Computed values

a-Al2O3 with an OH site density of 7.2 sites/nm², reaction [C5H7O2]* + Ru(tmm)(CO)3 → [C5H7O2]Ru(tmm)(CO)2* + CO (Ru(tmm)(CO)3 = tricarbonyl(trimethylenemethane)ruthenium) at a full inhibitor layer of acetylacetone (enol) (bound by Hacac + OH* → C5H7O2* + H2O; 3.6 per nm²), less one molecule per cell,, supercell area of 1.11 nm² by HSE06-D3(BJ)//r2SCAN+rVV10 (remark: not checked against measurements; an unconfirmed saddle; one patch of a glass that a learned potential made; the slab has a lower form) → transition-state energy (relative to the separated reactants) 1.47 eV, activation barrier (from the adsorbed state) 1.94 eV
isolated neutral Te–Re diatomic system, ΔE = E_pair − ΣE_atom, lowest electronic state identified by scalar-relativistic ωB97M-V (remark: not checked against measurements; lacks spin-orbit coupling, which matters here) → interaction energy (1.1 Å apart) 199.9 eV, interaction energy (1.2 Å apart) 131.0 eV, interaction energy (1.3 Å apart) 86.80 eV, interaction energy (1.4 Å apart) 57.35 eV, interaction energy (1.5 Å apart) 37.26 eV, interaction energy (1.6 Å apart) 23.40 eV